Si-substituted rutile TiO₂ (1 Si_Ti per 8-f.u. cell), (110) film clamped to the lattice of SnO2, space group P1, the ideal rutile cell's axes a ≤ b | LDA (remark: not checked against measurements; for one orientation of the dopants; the cell is polar, so this may be a frozen ferroelectric's response; undoped rutile TiO2 comes out much too soft; includes local shifts around the defects) | ionic polarization calculated from formal charges 13.6 μC/cm²
8-formula-unit CaTiO₃ perovskite supercell with 1 Mg substituted for Ca, stress-free, space group Pm, pseudocubic axes a ≤ b ≤ c | r²SCAN+rVV10 (remark: not checked against measurements; the cell is polar, so this may be a frozen ferroelectric's response; includes local shifts around the defects) | ionic polarization calculated from formal charges 12.5 μC/cm²
8-formula-unit BaTiO₃ perovskite supercell with 6 Ca substituted for Ba, one quasi-random cell, stress-free, space group P42mc, pseudocubic axes a ≤ b ≤ c | LDA (remark: not checked against measurements; the perovskite cell's tilts and polarity may come from its cation order; the cell is polar, so this may be a frozen ferroelectric's response; includes local shifts around the defects) | ionic polarization calculated from formal charges 27.7 μC/cm²
(La, Al) co-substituted perovskite SrTiO₃ (1 La on Sr sites and 1 Al on Ti sites per 4 formula units), lowest arrangement found, (111) film at 0% biaxial strain, space group P1, pseudocubic axes a ≤ b ≤ c | LDA (remark: not checked against measurements; functionals disagree on how polar it is; for one orientation of the dopants; the cell is polar, so this may be a frozen ferroelectric's response; omits the quantum motion that keeps real SrTiO3 non-polar; includes local shifts around the defects) | ionic polarization calculated from formal charges 1.5 μC/cm²
4-formula-unit SrTiO₃ perovskite supercell with 1 Ba substituted for Sr, (001) film clamped to the lattice of SrRuO3, space group Pm, pseudocubic axes a ≤ b | LDA (remark: not checked against measurements; for one orientation of the dopants; the cell is polar, so this may be a frozen ferroelectric's response; its symmetry isn't settled; omits the quantum motion that keeps real SrTiO3 non-polar; includes local shifts around the defects) | ionic polarization calculated from formal charges 9.9 μC/cm²
perovskite SrTiO3 with 1 Sc for Ti and 1 interstitial H in 8 formula units, lowest arrangement found, stress-free, space group P1, pseudocubic axes a ≤ b ≤ c | r²SCAN+rVV10 (remark: not checked against measurements; the cell is polar, so this may be a frozen ferroelectric's response; omits the quantum motion that keeps real SrTiO3 non-polar; includes local shifts around the defects) | ionic polarization calculated from formal charges 11.4 μC/cm²
TiO₂:Sc,Ta (rutile, 2 Sc_Ti + 2 Ta_Ti in 8 f.u.), lowest arrangement found, stress-free, space group Imma, the ideal rutile cell's axes a ≤ b | r²SCAN+rVV10 (remark: not checked against measurements; functionals disagree on whether it's polar; undoped rutile TiO2 comes out much too soft; includes local shifts around the defects) | ionic polarization calculated from formal charges 0.0 μC/cm²
4-formula-unit SrTiO₃ perovskite supercell with 1 C substituted for Ti, stress-free, space group P1, pseudocubic axes a ≤ b ≤ c | PBEsol (remark: not checked against measurements; the cell is polar, so this may be a frozen ferroelectric's response; omits the quantum motion that keeps real SrTiO3 non-polar; includes local shifts around the defects) | ionic polarization calculated from formal charges 55.4 μC/cm²
Ge-substituted rutile TiO₂ (1 Ge_Ti per 8-f.u. cell), (110) film at +2% biaxial strain, space group Cm, the ideal rutile cell's axes a ≤ b | LDA (remark: not checked against measurements; functionals disagree on whether it's polar; for one orientation of the dopants; the soft mode is very sensitive to the pseudopotentials; the cell is polar, so this may be a frozen ferroelectric's response; undoped rutile TiO2 comes out much too soft; includes local shifts around the defects) | ionic polarization calculated from formal charges 7.0 μC/cm²
rutile-structured TiO₂ with Ga-for-Ti and Cl-for-O substitutions (1 and 1, respectively, per 8-f.u. supercell), lowest arrangement found, stress-free, space group Cm, the ideal rutile cell's axes a ≤ b | PBEsol (remark: not checked against measurements; the cell is polar, so this may be a frozen ferroelectric's response; undoped rutile TiO2 comes out much too soft; includes local shifts around the defects) | ionic polarization calculated from formal charges 25.9 μC/cm²
anatase cell of 8 TiO₂ units with gadolinium replacing 1 of the titanium atoms and 1 H in the interstices, lowest arrangement found, stress-free, space group P1, the ideal anatase cell's axes a ≤ b | PBEsol (remark: not checked against measurements; the cell is polar, so this may be a frozen ferroelectric's response; includes local shifts around the defects) | ionic polarization calculated from formal charges 5.9 μC/cm²
perovskite SrTiO3 with 4 Ba for Sr in 8 formula units, one quasi-random cell, (001) film clamped to the lattice of SrRuO3, space group P42mc, pseudocubic axes a ≤ b | LDA (remark: not checked against measurements; for one orientation of the dopants; the cell is polar, so this may be a frozen ferroelectric's response; omits the quantum motion that keeps real SrTiO3 non-polar; includes local shifts around the defects) | ionic polarization calculated from formal charges 16.4 μC/cm²
Ruddlesden-Popper Sr3Ti2O7 with 1 Hf for Ti in 2 formula units, stress-free, space group C2, the ideal Ruddlesden-Popper cell's axes a ≤ b | LDA (remark: not checked against measurements; the cell is polar, so this may be a frozen ferroelectric's response; its symmetry isn't settled; includes local shifts around the defects) | ionic polarization calculated from formal charges 1.5 μC/cm²
Si-substituted rutile TiO₂ (1 Si_Ti per 8-f.u. cell), (101) film clamped to the lattice of MoO2, space group P1, the ideal rutile cell's axes | PBEsol (remark: not checked against measurements; the cell is polar, so this may be a frozen ferroelectric's response; undoped rutile TiO2 comes out much too soft; includes local shifts around the defects) | ionic polarization calculated from formal charges 4.4 μC/cm²
rutile-structured TiO₂, (110) film clamped to the lattice of SnO2, space group Ima2, the ideal rutile cell's axes a ≤ b | r²SCAN+rVV10 (remark: not checked against measurements; the cell is polar, so this may be a frozen ferroelectric's response; undoped rutile TiO2 comes out much too soft) | ionic polarization calculated from formal charges 51.5 μC/cm²
Hf-substituted rutile TiO₂ (1 Hf_Ti per 8-f.u. cell), (101) film clamped to the lattice of MoO2, space group P1, the ideal rutile cell's axes | PBEsol (remark: not checked against measurements; for one orientation of the dopants; the cell is polar, so this may be a frozen ferroelectric's response; undoped rutile TiO2 comes out much too soft; includes local shifts around the defects) | ionic polarization calculated from formal charges 6.5 μC/cm²
perovskite SrTiO3 with 1 Sc for Ti and 1 Ta for Ti in 8 formula units, lowest arrangement found, stress-free, space group Cm, pseudocubic axes a ≤ b ≤ c | LDA (remark: not checked against measurements; functionals give different space groups; the cell is polar, so this may be a frozen ferroelectric's response; omits the quantum motion that keeps real SrTiO3 non-polar; includes local shifts around the defects) | ionic polarization calculated from formal charges 7.8 μC/cm²
anatase cell of 8 TiO₂ units with dysprosium replacing 1 of the titanium atoms and 1 H in the interstices, lowest arrangement found, stress-free, space group P1, the ideal anatase cell's axes a ≤ b | r²SCAN+rVV10 (remark: not checked against measurements; the cell is polar, so this may be a frozen ferroelectric's response; includes local shifts around the defects) | ionic polarization calculated from formal charges 5.7 μC/cm²
4-formula-unit SrTiO₃ perovskite supercell with 3 Ba substituted for Sr, lowest arrangement found, (110) film at +2% biaxial strain, space group Pm, pseudocubic axes a ≤ b | r²SCAN+rVV10 (remark: not checked against measurements; for one orientation of the dopants; the cell is polar, so this may be a frozen ferroelectric's response; omits the quantum motion that keeps real SrTiO3 non-polar; includes local shifts around the defects) | ionic polarization calculated from formal charges 28.0 μC/cm²
rutile TiO₂ with 1 Mg_Ti and 1 V_O per 8-f.u. cell, lowest arrangement found, stress-free, space group Cm, the ideal rutile cell's axes a ≤ b | PBEsol (remark: not checked against measurements; the cell is polar, so this may be a frozen ferroelectric's response; undoped rutile TiO2 comes out much too soft; includes local shifts around the defects) | ionic polarization calculated from formal charges 16.1 μC/cm²
a (110) superlattice of perovskite SrTiO3 and BaTiO3, 2 and 2 cation planes in turn, stress-free, space group Pc, pseudocubic axes a ≤ b | r²SCAN+rVV10 (remark: not checked against measurements; the cell is polar, so this may be a frozen ferroelectric's response; omits the quantum motion that keeps real SrTiO3 non-polar) | ionic polarization calculated from formal charges 18.6 μC/cm²
Ruddlesden–Popper (RP) compound Ca₃Ti₂O₇, (001) film at -2% biaxial strain, space group Cmc21, the ideal Ruddlesden-Popper cell's axes a ≤ b | LDA (remark: not checked against measurements; the cell is polar, so this may be a frozen ferroelectric's response) | ionic polarization calculated from formal charges 6.8 μC/cm²
perovskite-type PbHfO₃, stress-free, space group R3c, pseudocubic axes a ≤ b ≤ c | LDA (remark: not checked against measurements; the cell is polar, so this may be a frozen ferroelectric's response) | ionic polarization calculated from formal charges 36.5 μC/cm²
perovskite CaTiO3 with 4 Y for Ca and 4 Al for Ti in 8 formula units, one quasi-random cell, stress-free, space group P1, pseudocubic axes a ≤ b ≤ c | r²SCAN+rVV10 (remark: not checked against measurements; the perovskite cell's tilts and polarity may come from its cation order; the cell is polar, so this may be a frozen ferroelectric's response; includes local shifts around the defects) | ionic polarization calculated from formal charges 1.3 μC/cm²